According to r2SCAN meta-GGA, a neutral vacant Rh site (site 3 of 3) in Ir2Rh3 (P-1, No. 2) (30-atom simulation cell) has an average outward displacement of the defect's nearest neighbors of -0.037 Å and a max. displacement of host atoms of 0.065 Å.
At the r2SCAN meta-GGA level, a neutral Pt vacancy (site 2 of 3) in Mg3RhPt2 (P-3m1) (48-atom cell) shows an average outward displacement of the defect's nearest neighbors of -0.049 Å and a max. displacement of host atoms of 0.051 Å.
According to DFT (PBEsol), a neutral vacant Sb site in MgNi9Sb2 (P4/mmm, No. 123) (48-atom simulation cell) has an average outward displacement of the defect's nearest neighbors of -0.084 Å and a max. displacement of host atoms of 0.114 Å.
According to r2SCAN meta-GGA, a neutral vacant Pt site (site 3 of 4) in Fe2Pt9Sc (P4/mmm, No. 123) (24-atom simulation cell) (remark: not the ground state) has an average outward displacement of the defect's nearest neighbors of -0.043 Å and a max. displacement of host atoms of 0.074 Å.
At the DFT (PBEsol) level, a neutral vacant Se site (next to 1 Ag, 1 Mn and 2 Sn) in AgMnSe4Sn (Imma, No. 74) (28-atom simulation cell) shows an average outward displacement of the defect's nearest neighbors of -0.440 Å and a max. displacement of host atoms of 1.406 Å.
According to r2SCAN meta-GGA, a neutral Mg-on-Al antisite in MgY3Pd2CuAl2 (Amm2) (36-atom cell) has an average outward displacement of the defect's nearest neighbors of 0.055 Å and a max. displacement of host atoms of 0.092 Å.
According to r2SCAN meta-GGA, a neutral vacant La site in AuGeLaSr (F-43m, No. 216) (32-atom simulation cell) has an average outward displacement of the defect's nearest neighbors of 0.221 Å and a max. displacement of host atoms of 0.322 Å.
At the r2SCAN meta-GGA level, a neutral Sb-on-Ca antisite (3-fold site) in Ca5P2Sb (I4/mcm, No. 140) (32-atom simulation cell) shows an average outward displacement of the defect's nearest neighbors of 0.206 Å and a max. displacement of host atoms of 0.496 Å.
At the r2SCAN meta-GGA level, a neutral Au-on-Zn antisite in AuGaSrZn2 (I4mm, No. 107) (25-atom simulation cell) shows an average outward displacement of the defect's nearest neighbors of 0.086 Å and a max. displacement of host atoms of 0.161 Å.
At the r2SCAN meta-GGA level, a neutral vacant Si site (3-fold site) in Cu4Sc3Si4 (C2/m, No. 12) (33-atom simulation cell) shows an average outward displacement of the defect's nearest neighbors of 0.068 Å and a max. displacement of host atoms of 0.165 Å.
According to r2SCAN meta-GGA, a neutral vacant Mn site (site 1 of 2) in Mn3Rb2Se4 (Ibam, No. 72) (36-atom simulation cell) (remark: not the ground state) has an average outward displacement of the defect's nearest neighbors of 0.138 Å and a max. displacement of host atoms of 0.258 Å.
At the r2SCAN meta-GGA level, a neutral Mg-on-Al antisite in AlLa2Mg (P4/mmm, No. 123) (32-atom simulation cell) shows an average outward displacement of the defect's nearest neighbors of 0.077 Å and a max. displacement of host atoms of 0.079 Å.
At the r2SCAN meta-GGA level, a neutral Pt-on-Rh antisite (4-fold site) in Ca2PtRh3Sn4 (P-4m2, No. 115) (30-atom simulation cell) shows an average outward displacement of the defect's nearest neighbors of 0.034 Å and a max. displacement of host atoms of 0.036 Å.
According to r2SCAN meta-GGA, a neutral vacant Zr site (next to 2 O) in COZr6 (R32, No. 155) (32-atom simulation cell) has an average outward displacement of the defect's nearest neighbors of 0.175 Å and a max. displacement of host atoms of 0.211 Å.
According to r2SCAN meta-GGA, a neutral Si vacancy (site 1 of 5) in SnSi7Ge8 (Pmm2) (32-atom cell) has an average outward displacement of the defect's nearest neighbors of -0.540 Å and a max. displacement of host atoms of 2.046 Å.
According to r2SCAN meta-GGA, a neutral vacant Ga site in AlGaNiRu (Pmmm, No. 47) (32-atom simulation cell) has an average outward displacement of the defect's nearest neighbors of 0.004 Å and a max. displacement of host atoms of 0.074 Å.
According to r2SCAN meta-GGA, a neutral Cu vacancy (site 1 of 3) in Sr2Cu4GaSn3 (P-4m2) (30-atom cell) has an average outward displacement of the defect's nearest neighbors of -0.082 Å and a max. displacement of host atoms of 0.144 Å.
At the r2SCAN meta-GGA level, a neutral vacant Pd site (site 2 of 2) in Pd3Zr (I4/mmm, No. 139) (32-atom simulation cell) shows an average outward displacement of the defect's nearest neighbors of -0.036 Å and a max. displacement of host atoms of 0.046 Å.
At the r2SCAN meta-GGA level, a neutral vacant Pd site (site 3 of 3) in Cu6LaPd6 (C2/m, No. 12) (26-atom simulation cell) shows an average outward displacement of the defect's nearest neighbors of -0.006 Å and a max. displacement of host atoms of 0.223 Å.
According to DFT (PBEsol), a neutral vacant Zr site in Mn4VZr (F-43m, No. 216) (24-atom simulation cell) has an average outward displacement of the defect's nearest neighbors of -0.111 Å and a max. displacement of host atoms of 0.224 Å.
According to r2SCAN meta-GGA, a neutral vacant Mo site in Ba2MoO4 (I4/mmm, No. 139) (35-atom simulation cell) has an average outward displacement of the defect's nearest neighbors of 0.236 Å and a max. displacement of host atoms of 0.406 Å.
According to r²SCAN+D3(BJ), a neutral vacant S site (next to 1 Sn and 2 Ti) in HfS6SnTi (Cm, No. 8) (27-atom simulation cell) has an average outward displacement of the defect's nearest neighbors of 0.225 Å and a max. displacement of host atoms of 0.518 Å.
At the r2SCAN meta-GGA level, a neutral vacant Ba site in Ba2P2Sc (C2/c, No. 15) (30-atom simulation cell) shows an average outward displacement of the defect's nearest neighbors of 0.045 Å and a max. displacement of host atoms of 0.444 Å.
At the r2SCAN meta-GGA level, a neutral Te-on-Cd antisite (site 1 of 5) in Cd5Zn2Te7 (R3m) (42-atom cell) shows an average outward displacement of the defect's nearest neighbors of 0.176 Å and a max. displacement of host atoms of 0.481 Å.
According to r2SCAN meta-GGA, a neutral vacant Zn site (site 1 of 3) in Ba4GeZn3 (Pmm2, No. 25) (32-atom simulation cell) has an average outward displacement of the defect's nearest neighbors of 0.177 Å and a max. displacement of host atoms of 0.270 Å.
According to r2SCAN meta-GGA, a neutral vacant Au site (9-fold site) in Au4Mg6Sr (P-6m2, No. 187) (33-atom simulation cell) has an average outward displacement of the defect's nearest neighbors of -0.002 Å and a max. displacement of host atoms of 0.041 Å.
At the r2SCAN meta-GGA level, a neutral vacant Mg site in Cu5MgSc4 (P4/mmm, No. 123) (40-atom simulation cell) shows an average outward displacement of the defect's nearest neighbors of -0.410 Å and a max. displacement of host atoms of 0.411 Å.
At the r2SCAN meta-GGA level, a neutral vacant As site in As2AuTi6 (P31m, No. 157) (27-atom simulation cell) shows an average outward displacement of the defect's nearest neighbors of -0.001 Å and a max. displacement of host atoms of 0.249 Å.
According to r2SCAN meta-GGA, a neutral vacant Li site (next to 3 As, 1 Li and 2 Na) in ordered CsNa0.5Li1.5As (Pm, No. 6) (32-atom simulation cell) has an average outward displacement of the defect's nearest neighbors of -0.051 Å and a max. displacement of host atoms of 0.556 Å.
According to r2SCAN meta-GGA, a neutral Ga-on-P antisite (site 4 of 4) in Al6As3GaP4 (R3m, No. 160) (42-atom simulation cell) has an average outward displacement of the defect's nearest neighbors of 0.102 Å and a max. displacement of host atoms of 0.111 Å.
According to r²SCAN+D3(BJ), a neutral vacant Cu site in Cu2LaO4S2Sb2 (I4/mmm, No. 139) (44-atom simulation cell) has an average outward displacement of the defect's nearest neighbors of 0.061 Å and a max. displacement of host atoms of 0.154 Å.
According to r2SCAN meta-GGA, a neutral Mo vacancy (site 3 of 5) in Mo12PtSi3 (Pmmm) (32-atom cell) has an average outward displacement of the defect's nearest neighbors of -0.027 Å and a max. displacement of host atoms of 0.150 Å.